First-principles data

extra O atom at an interstitial site near the amorphous HfO2/amorphous In3GaZn2O8 interface, 5.4 Å into the amorphous In3GaZn2O8 from interface 2, bonded to 2 O at charge +2, bonded to 2 In + 1 Zn at charge -2
functional: DFT-HSE06
remark: one site in one model; a metastable level; the glass itself may hold the carrier; includes a wider rearrangement of the stack; the defect moves or rebonds away from this site; not converged with the cell's size; its depth differs with its charge; this method missed its lab check
defect level (0/-1) above E_V of a-In3GaZn2O8: 1.65 eV
E_C − E_t (0/-1, a-In3GaZn2O8): 0.61 eV
defect level (0/-1) above E_V of a-HfO2: 1.83 eV
E_C − E_t (0/-1, a-HfO2): 3.73 eV
defect level (-1/-2) above E_V of a-In3GaZn2O8: 0.93 eV
E_C − E_t (-1/-2, a-In3GaZn2O8): 1.33 eV